Relaxed structures from a DFT study of these cases:
- S on Si's site with added H near the interface of SiO2 on Si(001)
- S on Si's site near the interface of SiO2 on Si(001)

They can include metastable forms and reference structures, such as a clean host or a free molecule. Learned potentials proposed many of the starting structures, and made any amorphous part.

A periodic cell (H6O86SSi165, charge +2), relaxed in r2SCAN:
258
Lattice="12.1738 0 0 0 12.1738 0 -0.3008 0.1299 29.8115" pbc="T T T"
O 0.973 8.327 0.005
O 5.977 6.071 0.107
Si 9.366 11.25 0.105
O 3.814 1.388 0.222
Si 2.468 8.95 0.4
Si 2.262 0.925 0.535
O 10.417 10.081 0.473
Si 4.488 5.552 0.634
Si 11.734 7.675 0.626
Si 7.12 10.567 0.621
Si 5.293 1.922 0.695
Si 11.91 3.908 0.726
Si 7.467 6.617 0.664
Si 9.563 3.28 0.885
O 9.889 0.29 1.029
Si 2.326 10.983 1.678
Si 3.523 7.341 1.821
Si 6.118 0.078 1.919
Si 1.115 2.435 1.947
Si 7.208 8.591 1.926
Si 10.909 9.43 1.916
Si 8.417 4.963 2.03
Si 12.105 5.867 1.98
Si 4.825 3.737 2.069
Si 9.664 1.394 2.216
Si 4.177 11.562 3.141
Si 5.33 8.012 3.234
Si 0.515 10.421 3.156
Si 2.92 3.143 3.31
Si 1.767 6.642 3.253
Si 9.041 9.098 3.327
Si 7.804 0.691 3.431
Si 11.582 1.788 3.449
Si 6.646 4.285 3.408
Si 10.248 5.557 3.38
Si 1.125 8.553 4.533
Si 3.546 1.222 4.556
Si 5.994 6.183 4.635
Si 4.756 9.806 4.624
Si 10.873 3.684 4.691
Si 2.364 4.92 4.717
Si 8.443 10.966 4.668
Si -0.048 12.111 4.718
Si 7.203 2.482 4.788
Si 9.651 7.346 4.753
Si 1.779 0.613 6.01
Si 5.328 1.833 6.019
Si 0.519 4.309 6.04
Si 4.202 5.531 6.03
Si 11.521 7.977 6.009
Si 2.929 9.161 5.962
Si 6.597 10.371 6.01
Si 10.261 11.566 6.046
Si 9.061 3.077 6.079
Si 7.8 6.74 6.054
Si 9.668 1.239 7.401
Si 1.14 2.458 7.361
Si 4.776 3.681 7.374
Si 8.421 4.91 7.412
Si 12.096 6.141 7.38
Si 3.567 7.359 7.365
Si 7.208 8.56 7.409
Si 10.874 9.759 7.411
Si 2.356 10.969 7.372
Si 5.983 12.192 7.381
Si 7.819 0.642 8.731
Si 11.498 1.869 8.747
Si 2.958 3.073 8.726
Si 10.269 5.528 8.741
Si 1.751 6.732 8.73
Si 0.524 10.408 8.743
Si 4.162 11.571 8.75
Si 6.591 4.274 8.759
Si 5.383 7.942 8.76
Si 9.045 9.152 8.776
Si -0.083 0.057 10.115
Si 3.562 1.25 10.089
Si 7.231 2.462 10.11
Si 10.887 3.711 10.111
Si 2.373 4.904 10.085
Si 5.987 6.109 10.131
Si 9.629 7.297 10.137
Si 1.116 8.556 10.068
Si 4.788 9.759 10.121
Si 8.426 11.002 10.101
Si 5.395 1.841 11.442
Si 2.911 9.164 11.439
Si 1.741 0.667 11.469
Si 9.059 3.103 11.467
Si 0.597 4.269 11.469
Si 4.16 5.461 11.513
Si 7.809 6.683 11.518
Si 11.479 7.97 11.45
Si 6.6 10.405 11.469
Si 10.246 11.638 11.452
Si 5.996 0.057 12.839
Si 9.668 1.3 12.826
Si -0.112 6.09 12.757
Si 3.605 7.371 12.793
Si 7.166 8.552 12.786
Si 10.792 9.779 12.774
Si 2.332 10.985 12.778
Si 1.175 2.474 12.895
Si 4.832 3.631 12.854
Si 8.448 4.865 12.913
Si 8.96 9.2 14.141
Si 0.484 10.329 14.061
Si 4.135 11.583 14.144
Si 7.827 0.748 14.178
Si 11.485 1.896 14.211
Si 10.351 5.503 14.226
Si 5.365 7.989 14.217
Si 3.051 3.01 14.258
Si 6.591 4.222 14.299
S 1.722 6.701 14.259
Si 9.691 7.395 15.443
Si -0.109 12.153 15.429
Si 5.978 6.157 15.508
Si 8.367 11.071 15.465
Si 2.498 4.863 15.625
Si 1.048 8.578 15.567
Si 4.789 9.822 15.571
Si 3.585 1.115 15.671
Si 10.899 3.689 15.658
Si 7.143 2.384 15.77
Si 7.932 6.589 16.692
Si 10.286 11.428 16.741
Si 1.756 0.097 16.82
Si 2.876 9.334 16.83
Si 6.452 10.947 16.822
Si 8.865 3.545 16.925
Si 0.631 4.325 16.939
Si 11.215 8.416 16.901
Si 5.537 1.061 17.04
Si 4.288 5.617 17.021
O 8.266 5.057 17.152
O 10.789 9.942 17.22
O 2.227 10.762 17.266
H 4.646 4.3 17.633
O 0.412 5.789 17.607
H 10.061 0.112 17.933
O 7.857 7.643 17.927
O 1.077 3.325 18.137
O 1.276 0.74 18.23
O 3.064 8.418 18.176
O 6.888 10.167 18.205
O 9.224 3.092 18.449
O 11.342 7.83 18.407
Si 4.139 7.307 18.704
Si 11.712 6.331 18.87
Si 7.034 8.683 18.852
O 10.378 5.444 18.959
O 5.539 8.075 18.953
Si 1.592 2.088 19.058
Si 4.605 1.346 19.245
O 3.201 2.202 19.237
Si 9.666 4.146 19.619
O 4.306 12.013 19.798
O 5.623 2.135 20.216
O 0.422 6.315 20.192
O 3.713 6.716 20.162
O 7.835 8.81 20.235
O 0.785 2.006 20.448
O 8.396 4.663 20.433
O 10.771 3.428 20.506
H 2.125 11.01 20.607
O 6.06 5.715 20.803
O 10.596 0.879 21.129
O 8.008 1.472 21.069
H 2.417 7.958 21.14
O 8.727 11.146 21.117
Si 3.457 11.387 21.072
Si 11.537 2.204 21.205
Si 4.708 6.353 21.428
Si 6.567 2.028 21.535
Si 7.269 4.933 21.542
Si 9.117 0.442 21.65
Si 8.128 9.709 21.56
Si 0.535 6.934 21.689
O 4.209 10.094 21.68
O 1.699 8.047 21.773
O 6.746 3.519 22.132
O 11.306 7.633 22.056
O 3.363 0.364 22.203
O 5.077 7.71 22.203
O 6.721 9.844 22.326
O 3.997 5.247 22.351
O 9.201 9.04 22.537
O 5.877 1.069 22.649
Si 5.239 9.27 22.607
O 11.777 2.655 22.733
O 0.788 5.665 22.653
O 7.777 5.856 22.768
Si 4.35 1.137 23.224
O 3.916 2.686 23.17
O 9.962 4.573 23.2
Si 10.396 8.233 23.24
O 9.028 0.532 23.261
Si 3.874 4.226 23.609
Si 10.99 3.514 23.865
Si 8.953 5.653 23.869
O 9.74 7.036 24.119
Si 1.074 5.297 24.196
O 11.304 9.142 24.229
O 4.98 9.434 24.2
O 2.447 4.478 24.307
O 11.295 0.238 24.459
Si 9.843 0.93 24.593
O 4.251 0.448 24.688
O -0.105 4.327 24.75
O 5.043 4.508 24.696
O 10.082 2.52 24.751
O 1.145 6.662 25.038
O 1.7 11.997 24.961
O 4.809 7.051 25.129
O 8.376 5.106 25.264
Si 5.437 8.504 25.456
O 7.064 8.49 25.597
Si 0.222 12.16 25.604
Si 11.185 9.38 25.839
Si 3.087 12.276 25.765
O 9.051 0.437 25.887
Si 4.945 5.624 25.87
O 9.589 9.429 26.088
O -0.242 10.754 26.302
Si 1.118 7.376 26.487
O 2.263 8.521 26.508
O 0.312 1.322 26.561
O 11.864 8.136 26.645
Si 8.075 9.261 26.613
O 2.911 1.396 26.733
Si 7.744 5.069 26.744
O 3.312 11.005 26.732
O 3.67 5.264 26.774
O 6.279 5.748 26.762
O 7.452 10.743 26.822
O 4.822 8.971 26.884
O 7.452 3.546 27.182
Si 8.27 12.091 27.179
Si 3.327 9.479 27.255
Si 1.555 1.932 27.451
O 1.746 3.552 27.615
O 1.377 6.21 27.603
O 7.258 1.026 27.758
Si 2.47 5.009 27.814
O 8.736 5.862 27.759
O 8.176 8.464 28.016
Si 7.279 2.508 28.397
O 9.324 11.738 28.358
Si 8.743 7.144 28.78
O 3.026 9.384 28.848
O 1.268 1.216 28.883
H -0.157 4.278 29.132
O 5.89 2.612 29.244
H 6.022 10.479 29.196
O 8.556 2.784 29.347
O 3.154 5.15 29.282
O 10.271 7.412 29.323

A periodic cell (H6O86SSi165, charge +2), relaxed in r2SCAN:
258
Lattice="12.1738 0 0 0 12.1738 0 -0.3008 0.1299 29.8115" pbc="T T T"
O 0.965 8.338 0.005
O 5.97 6.087 0.102
Si 9.354 11.255 0.118
O 3.805 1.397 0.222
Si 2.461 8.96 0.4
Si 2.255 0.931 0.538
O 10.398 10.077 0.479
Si 4.484 5.563 0.629
Si 11.729 7.683 0.626
Si 7.106 10.579 0.62
Si 5.288 1.932 0.684
Si 11.896 3.917 0.722
Si 7.461 6.63 0.659
Si 9.551 3.285 0.884
O 9.883 0.286 1.049
Si 2.311 10.992 1.68
Si 3.51 7.348 1.818
Si 6.103 0.09 1.917
Si 1.1 2.444 1.943
Si 7.194 8.602 1.923
Si 10.896 9.434 1.921
Si 8.404 4.972 2.025
Si 12.092 5.874 1.979
Si 4.815 3.746 2.059
Si 9.65 1.404 2.222
Si 4.16 11.576 3.14
Si 5.313 8.024 3.229
Si 0.496 10.436 3.157
Si 2.905 3.158 3.3
Si 1.751 6.656 3.251
Si 9.023 9.11 3.329
Si 7.785 0.705 3.432
Si 6.63 4.297 3.402
Si 10.232 5.57 3.377
Si 11.567 1.804 3.451
Si 3.523 1.238 4.55
Si 1.103 8.566 4.531
Si 5.972 6.193 4.628
Si 4.734 9.817 4.62
Si 10.852 3.699 4.691
Si 2.343 4.932 4.711
Si 8.42 10.98 4.668
Si 12.101 12.126 4.72
Si 7.18 2.495 4.786
Si 9.628 7.357 4.752
Si 1.755 0.632 6.007
Si 5.301 1.85 6.013
Si 0.497 4.327 6.038
Si 4.178 5.548 6.022
Si 7.773 6.749 6.048
Si 11.497 7.995 6.007
Si 2.905 9.178 5.96
Si 6.57 10.386 6.008
Si 10.232 11.585 6.048
Si 9.035 3.094 6.076
Si 5.947 0.034 7.375
Si 9.631 1.258 7.405
Si 1.113 2.475 7.36
Si 4.745 3.699 7.365
Si 8.39 4.923 7.411
Si 12.067 6.158 7.377
Si 3.537 7.372 7.36
Si 7.174 8.568 7.399
Si 10.847 9.777 7.41
Si 2.33 10.989 7.368
Si 7.772 0.664 8.73
Si 11.467 1.887 8.744
Si 2.93 3.097 8.723
Si 10.237 5.545 8.738
Si 1.719 6.749 8.727
Si 0.497 10.434 8.741
Si 6.553 4.293 8.754
Si 5.349 7.959 8.755
Si 9.009 9.159 8.76
Si 4.129 11.595 8.751
Si 12.062 0.084 10.118
Si 3.53 1.279 10.092
Si 7.167 2.483 10.114
Si 10.848 3.727 10.107
Si 2.332 4.92 10.086
Si 5.944 6.124 10.126
Si 9.59 7.311 10.134
Si 1.087 8.578 10.058
Si 4.753 9.778 10.114
Si 8.38 11.008 10.073
Si 9.008 3.112 11.444
Si 11.448 7.993 11.436
Si 2.875 9.196 11.433
Si 10.198 11.633 11.415
Si 1.71 0.722 11.476
Si 5.335 1.878 11.479
Si 0.558 4.279 11.474
Si 4.114 5.49 11.512
Si 7.762 6.7 11.511
Si 6.564 10.429 11.458
Si 12.007 6.106 12.73
Si 5.963 0.073 12.845
Si 9.592 1.281 12.77
Si 3.569 7.404 12.788
Si 7.127 8.579 12.777
Si 10.762 9.798 12.759
Si 2.31 11.035 12.757
Si 1.115 2.506 12.94
Si 4.726 3.675 12.895
Si 8.382 4.863 12.889
Si 0.46 10.39 14.022
Si 8.934 9.205 14.122
Si 4.099 11.622 14.144
Si 7.799 0.751 14.185
Si 11.381 1.843 14.164
Si 10.296 5.494 14.184
Si 5.322 8.035 14.209
Si 6.524 4.245 14.291
S 1.722 6.76 14.269
Si 2.945 3.108 14.365
Si 9.662 7.381 15.402
Si 5.977 6.211 15.482
Si 1.083 8.656 15.485
Si 8.373 11.067 15.466
Si 12.013 12.149 15.454
Si 10.668 3.599 15.559
Si 4.749 9.864 15.58
Si 3.541 1.155 15.667
Si 7.039 2.385 15.756
Si 2.447 5.035 15.767
O 11.863 3.681 16.684
Si 7.912 6.618 16.689
Si 1.717 0.19 16.815
Si 11.287 8.335 16.762
Si 6.448 10.958 16.795
Si 10.29 11.314 16.791
Si 8.712 3.553 16.902
Si 2.837 9.432 16.868
Si 5.496 1.036 17.023
Si 4.331 5.719 17.038
O 8.174 5.083 17.181
O 10.803 9.81 17.242
O 2.194 10.864 17.328
Si 0.818 4.564 17.45
H 4.642 4.394 17.659
O 7.824 7.678 17.913
H 10.068 12.122 18.014
O 1.242 0.992 18.142
O 11.663 7.555 18.12
O 3.04 8.483 18.193
O 6.915 10.216 18.187
O 9.171 3.09 18.397
O 1.61 3.586 18.474
Si 4.147 7.395 18.721
Si 11.863 6.1 18.793
Si 7.04 8.739 18.848
O 10.394 5.425 18.916
O 5.529 8.184 18.988
Si 1.747 2.129 19.176
Si 4.756 1.21 19.293
O 3.322 1.958 19.443
Si 9.682 4.114 19.566
O 4.563 11.863 19.859
O 5.791 2.053 20.193
O 0.45 6.285 20.183
O 3.739 6.767 20.172
O 7.865 8.845 20.217
O 10.814 3.352 20.39
O 8.451 4.646 20.434
O 0.856 1.98 20.506
H 2.24 11.067 20.526
O 6.094 5.719 20.756
O 8.136 1.54 21.145
O 8.726 11.171 21.115
Si 3.57 11.333 21.071
O 10.673 0.837 21.17
Si 11.579 2.188 21.194
H 2.432 7.982 21.184
Si 4.746 6.342 21.412
Si 7.303 4.946 21.512
Si 6.661 2.036 21.562
Si 8.136 9.731 21.554
Si 9.184 0.432 21.685
Si 0.529 6.941 21.665
O 1.659 8.086 21.746
O 4.175 9.98 21.71
O 11.29 7.625 22.025
O 6.759 3.548 22.12
O 3.491 0.307 22.204
O 5.141 7.656 22.247
O 4.03 5.214 22.305
O 6.719 9.847 22.309
O 9.208 9.064 22.533
O 0.798 5.687 22.645
Si 5.263 9.224 22.626
O 5.968 1.092 22.687
O 11.779 2.705 22.704
O 7.793 5.881 22.737
Si 4.428 1.127 23.233
O 3.952 2.663 23.152
O 9.962 4.591 23.196
Si 10.402 8.239 23.219
O 9.075 0.471 23.296
Si 3.896 4.208 23.575
Si 10.997 3.537 23.853
Si 8.951 5.673 23.856
O 9.741 7.054 24.111
Si 1.097 5.301 24.178
O 11.322 9.14 24.204
O 5.015 9.421 24.217
O 2.46 4.459 24.257
O 11.352 0.258 24.448
Si 9.893 0.929 24.605
O 4.305 0.461 24.708
O 10.1 2.526 24.731
O -0.093 4.345 24.738
O 5.051 4.51 24.674
O 1.202 6.656 25.033
O 1.751 12 24.961
O 4.812 7.049 25.142
O 8.363 5.127 25.248
Si 5.458 8.492 25.478
O 7.086 8.475 25.613
Si 0.268 12.157 25.594
Si 11.21 9.376 25.815
Si 3.132 12.283 25.774
O 9.122 0.451 25.917
Si 4.943 5.611 25.86
O 9.616 9.426 26.078
O -0.208 10.747 26.276
Si 1.146 7.376 26.476
O 2.285 8.526 26.512
O 0.343 1.315 26.555
O 11.887 8.13 26.617
Si 8.103 9.267 26.607
O 2.94 1.398 26.748
Si 7.744 5.077 26.734
O 3.351 11.008 26.739
O 3.664 5.238 26.753
O 6.268 5.732 26.765
O 7.483 10.754 26.793
O 4.844 8.964 26.904
O 7.473 3.551 27.174
Si 8.294 12.1 27.177
Si 3.348 9.482 27.263
Si 1.574 1.927 27.454
O 1.748 3.548 27.62
O 1.388 6.213 27.599
O 7.267 1.032 27.735
O 8.73 5.882 27.746
Si 2.473 5.005 27.807
O 8.196 8.492 28.022
Si 7.28 2.51 28.384
O 9.322 11.744 28.375
Si 8.744 7.158 28.775
O 1.267 1.213 28.883
O 3.028 9.395 28.854
H -0.171 4.291 29.129
O 5.886 2.609 29.226
H 6.018 10.494 29.189
O 8.548 2.78 29.348
O 3.163 5.156 29.271
O 10.271 7.415 29.321

A periodic cell (H6O86SSi165, charge +2), relaxed in r2SCAN:
258
Lattice="12.1738 0 0 0 12.1738 0 -0.3008 0.1299 29.8115" pbc="T T T"
O 0.96 8.328 0.017
O 5.954 6.08 0.103
Si 9.342 11.254 0.107
O 3.797 1.389 0.231
Si 2.456 8.951 0.407
Si 2.245 0.925 0.537
O 10.377 10.071 0.48
Si 4.469 5.557 0.636
Si 11.722 7.68 0.64
Si 7.092 10.574 0.613
Si 5.286 1.918 0.683
Si 11.881 3.912 0.728
Si 7.448 6.624 0.653
Si 9.536 3.277 0.889
O 9.858 0.278 1.055
Si 2.294 10.985 1.684
Si 3.495 7.337 1.833
Si 6.088 0.077 1.924
Si 1.081 2.433 1.946
Si 7.177 8.595 1.922
Si 10.876 9.434 1.925
Si 8.384 4.964 2.028
Si 12.073 5.866 1.993
Si 4.804 3.734 2.06
Si 9.627 1.395 2.228
Si 4.139 11.567 3.145
Si 5.299 8.015 3.239
Si 0.473 10.432 3.162
Si 2.888 3.147 3.301
Si 1.732 6.647 3.263
Si 9.001 9.103 3.335
Si 7.762 0.696 3.444
Si 6.611 4.291 3.41
Si 10.208 5.561 3.387
Si 11.545 1.794 3.456
Si 1.071 8.558 4.537
Si 3.494 1.227 4.558
Si 5.949 6.181 4.644
Si 4.704 9.807 4.625
Si 10.821 3.685 4.7
Si 2.317 4.915 4.718
Si 8.393 10.97 4.681
Si 12.07 12.118 4.729
Si 7.151 2.486 4.8
Si 9.599 7.348 4.764
Si 1.722 0.627 6.018
Si 5.265 1.844 6.026
Si 0.466 4.314 6.045
Si 4.148 5.532 6.034
Si 11.467 7.986 6.021
Si 2.869 9.17 5.963
Si 6.533 10.376 6.016
Si 9.008 3.078 6.092
Si 7.748 6.737 6.069
Si 10.201 11.581 6.065
Si 9.599 1.248 7.436
Si 1.069 2.465 7.376
Si 4.698 3.682 7.39
Si 8.365 4.906 7.432
Si 12.03 6.141 7.387
Si 3.486 7.358 7.357
Si 7.133 8.562 7.411
Si 10.813 9.77 7.422
Si 2.291 10.979 7.374
Si 5.916 12.199 7.383
Si 1.681 6.729 8.74
Si 7.729 0.65 8.755
Si 11.431 1.886 8.779
Si 2.873 3.086 8.753
Si 6.521 4.261 8.763
Si 10.209 5.53 8.765
Si 5.287 7.941 8.753
Si 8.965 9.161 8.77
Si 0.46 10.43 8.756
Si 4.087 11.599 8.752
Si 12.033 0.076 10.146
Si 3.473 1.26 10.114
Si 7.122 2.46 10.149
Si 2.271 4.908 10.125
Si 5.884 6.1 10.109
Si 9.541 7.316 10.13
Si 1.04 8.561 10.055
Si 4.723 9.777 10.1
Si 8.355 11.004 10.107
Si 10.831 3.725 10.161
Si 11.384 8.01 11.427
Si 2.828 9.184 11.422
Si 1.673 0.692 11.529
Si 5.268 1.86 11.504
Si 8.966 3.111 11.471
Si 4.075 5.42 11.547
Si 7.685 6.696 11.48
Si 6.524 10.394 11.469
Si 10.17 11.662 11.457
Si 0.517 4.301 11.568
Si 3.704 7.427 12.645
Si 9.6 1.321 12.836
Si 11.862 6.157 12.773
Si 7.076 8.538 12.794
Si 10.715 9.806 12.771
Si 2.247 10.974 12.807
Si 5.909 12.212 12.83
Si 8.22 4.86 12.861
Si 1.132 2.491 13.005
Si 4.651 3.605 12.994
Si 7.745 0.748 14.139
Si 10.061 5.563 14.099
Si 8.881 9.206 14.123
Si 0.371 10.378 14.1
Si 4.103 11.448 14.139
Si 11.407 1.924 14.247
Si 6.465 4.188 14.33
Si 5.284 7.92 14.258
Si 2.962 2.884 14.529
S 1.107 6.658 14.523
Si 8.279 11.076 15.406
Si 10.807 3.85 15.507
Si 9.553 7.419 15.461
Si 11.983 12.184 15.511
Si 5.816 6.075 15.566
Si 0.821 8.629 15.628
Si 4.698 9.727 15.609
Si 3.582 0.915 15.678
Si 7.117 2.36 15.756
Si 0.551 5.134 16.168
Si 2.531 4.088 16.584
Si 7.798 6.573 16.704
Si 2.746 9.227 16.844
Si 6.403 10.888 16.793
Si 10.131 11.482 16.758
Si 8.848 3.576 16.887
Si 1.732 12.187 16.867
Si 5.541 0.986 17.034
Si 11.03 8.506 16.985
O 8.193 5.052 17.148
Si 4.388 5.416 17.32
O 10.51 9.995 17.338
O 2.118 10.656 17.331
O 0.388 6.045 17.493
H 9.848 0.225 17.891
O 1.856 3.246 17.86
H 5.244 4.419 18.035
O 7.739 7.569 17.984
O 2.981 8.263 18.147
O 6.919 10.146 18.166
O 1.358 0.729 18.274
O 9.212 3.079 18.394
O 11.147 7.877 18.48
O 10.435 5.369 18.826
Si 11.67 6.386 18.815
Si 4.125 7.277 18.779
Si 6.987 8.688 18.874
Si 1.838 2.083 19.011
O 5.457 8.175 19
Si 4.789 1.189 19.3
O 3.372 1.974 19.488
Si 9.665 4.144 19.55
O 4.566 11.846 19.865
O 0.399 6.322 20.124
O 5.851 2.011 20.187
O 7.814 8.838 20.239
O 0.826 2.26 20.256
O 8.417 4.743 20.343
O 3.717 6.784 20.284
O 10.701 3.424 20.501
H 2.251 11.073 20.587
O 6.088 5.745 20.778
O 10.76 0.87 21.094
O 8.199 1.521 21.125
Si 11.616 2.264 21.113
O 8.814 11.154 21.085
Si 3.593 11.338 21.101
H 2.441 8.01 21.191
Si 6.726 2.019 21.549
Si 7.317 4.965 21.489
Si 4.771 6.374 21.481
Si 8.159 9.742 21.547
Si 9.279 0.428 21.634
Si 0.54 6.954 21.622
O 1.618 8.148 21.669
O 4.203 9.992 21.749
O 11.289 7.582 22.031
O 6.822 3.542 22.076
O 3.546 0.326 22.223
O 5.21 7.688 22.292
O 6.758 9.914 22.331
O 4.089 5.237 22.382
O 9.214 9.038 22.521
O 11.879 2.715 22.643
O 0.904 5.705 22.583
O 6.032 1.1 22.698
O 7.823 5.867 22.731
Si 5.314 9.261 22.658
O 9.177 0.454 23.246
O 4.014 2.667 23.187
O 9.992 4.573 23.174
Si 10.407 8.219 23.216
Si 4.494 1.131 23.252
Si 3.947 4.205 23.623
Si 11.064 3.53 23.792
Si 8.98 5.647 23.849
Si 1.153 5.319 24.132
O 9.756 7.035 24.117
O 11.329 9.131 24.19
O 2.501 4.461 24.279
O 5.058 9.444 24.25
O 11.423 0.228 24.425
Si 9.969 0.909 24.571
O 4.367 0.457 24.726
O 10.194 2.504 24.681
O -0.049 4.37 24.674
O 5.098 4.496 24.728
O 1.243 6.676 24.989
O 1.815 11.975 24.965
O 4.834 7.051 25.149
O 8.39 5.1 25.243
Si 5.488 8.49 25.496
O 7.116 8.467 25.624
Si 0.326 12.132 25.583
Si 11.238 9.364 25.803
Si 3.189 12.271 25.786
O 9.18 0.446 25.884
Si 4.979 5.623 25.886
O 9.649 9.417 26.089
O -0.165 10.728 26.264
Si 1.178 7.371 26.446
O 0.388 1.296 26.537
O 2.317 8.521 26.507
O -0.257 8.115 26.595
Si 8.132 9.268 26.609
Si 7.773 5.085 26.732
O 2.98 1.384 26.761
O 3.709 5.245 26.788
O 6.312 5.77 26.776
O 7.521 10.762 26.769
O 3.401 10.998 26.758
O 4.873 8.943 26.93
Si 8.335 12.11 27.145
O 7.471 3.569 27.185
Si 3.375 9.469 27.276
Si 1.605 1.915 27.447
O 1.774 3.537 27.607
O 1.403 6.197 27.561
O 7.299 1.044 27.685
O 8.764 5.89 27.738
Si 2.488 4.998 27.803
O 8.21 8.503 28.033
Si 7.284 2.504 28.373
O 9.334 11.757 28.37
Si 8.747 7.159 28.776
O 1.272 1.212 28.877
O 3.03 9.379 28.862
H -0.18 4.287 29.135
O 5.888 2.571 29.218
H 5.996 10.491 29.187
O 8.545 2.769 29.349
O 3.139 5.154 29.284
O 10.269 7.412 29.334
